Computed values

[r2SCAN] SiC (No. 44): density of electronic states g(E) within roughly 0.4 eV on either side of the Fermi level = 0.196 states/eV per atom
[DD-PBE0] tetragonal Mg2TiO4, gold incorporated on the magnesium sublattice (AuMg) (4-fold site), site fraction 1/8: calculated widest band gap in the vicinity of the Fermi level = 2.148 eV, calculated occupied-unoccupied gap = 2.076 eV, net μ_spin per cell = 0.995 μB, highest spin moment of any atom = 0.541 μB
[r2SCAN] SrAuZn2Sn (No. 107): density of electronic states g(E) within roughly 0.4 eV on either side of the Fermi level = 0.346 states/eV per atom
[r2SCAN] In2TeS, two-dimensional crystal: calculated widest band gap in the vicinity of the Fermi level = 1.285 eV, calculated occupied-unoccupied gap = 1.285 eV
[r2SCAN] Fe2Pt2Ni5 (No. 12), (001) facet, t_film = 12.5 Å: density of electronic states g(E) within roughly 0.2 eV on either side of the Fermi level = 0.852 states/eV per atom, spin polarization ratio near the Fermi energy = -66.07 %, highest spin moment of any atom = 3.288 μB
[HISS] Fe3Pt2Ni (No. 123), (101) facet, t_film = 10.3 Å: calculated E_gap = 0.0 eV
[vdW-DF-cx] ScIrPtZn (No. 216): density of electronic states g(E) within roughly 0.4 eV on either side of the Fermi level = 0.371 states/eV per atom
[EAM (force field)] Fe2PtPd (No. 123) (remark: without LO-TO splitting): highest phonon wavenumber at q = 0 (without LO–TO splitting) = 240 cm^-1
[PBEsol] RaHfO3 (No. 221), neutral radium-site vacancy (VRa), 35-atom cell, chemical potentials of the pure elements: formation energy = 8.6 eV
[PBEsol] YScFe2CGe2 (Cm): K0 = 135 GPa
[HSE06] Pt2NiAl3 (No. 160), gallium incorporated on the aluminum sublattice (GaAl) (site 2 of 3), 8.33% Ga doping: density of electronic states g(E) within roughly 0.4 eV on either side of the Fermi level = 0.351 states/eV per atom
[PBEsol] Pb6SnS3Se4 (No. 1), neutral selenium on the sulfur site (SeS) (next to 4 Pb and 2 Sn), supercell size: 28 atoms: mean outward relaxation of the nearest neighbours around the defect = 0.057 Å, maximum change in position of a host atom = 0.073 Å